Formula, Symmetry, System, Functional, Remark, Electron affinity [eV]
(010) CuSnSbSe₃ surface, No. 11, d_slab = 4.0 Å, PBEsol, -, 4.25
(001) InGa₂AlO₆ surface, No. 15, d_slab = 5.2 Å, PBEsol, -, 5.23
Ge₂O₃, No. 148, "ultrathin sheet, layer number N = 1", mBEEF, -, 2.17
CsH2N, P21/m, "(110) surface, 9.6 Å film", PBEsol+D3(BJ), -, 1.10
silicon (Si), No. 11, "(010) surface plane, 5.8 Å layer with hydrogen surface passivation", r²SCAN+rVV10, -, 2.89
RbAg₂Cl₃, -, "(010) surface slab, about 8 Å thick, orientation given in the ordered crystal's axes, with gold in place of the outermost silver", HISS, -, 3.43
CaY2As2, P4/mbm, "(100) surface, 7.8 Å film", r²SCAN+D3(BJ), -, 3.31
(0001) MgCoO₃ surface, No. 148, d_slab = 9.0 Å, PBEsol, -, 6.77
Ba2AuO2I, R-3m, "(11-20) surface, 10.8 Å film", PBEsol, -, 1.93
K2HgSeTe, P21/m, "(010) surface, 9.1 Å film", r²SCAN+D3(BJ)-ATM, -, 2.60
(100) orthorhombic gadolinium manganite surface, -, d_slab = 11.1 Å, HSE06, not the ground state, 3.59
cesium hexachlorostannate (Cs₂SnCl₆), No. 164, "(101̄0) surface plane, d_slab = 12.5 Å", r²SCAN+SOC, -, 3.26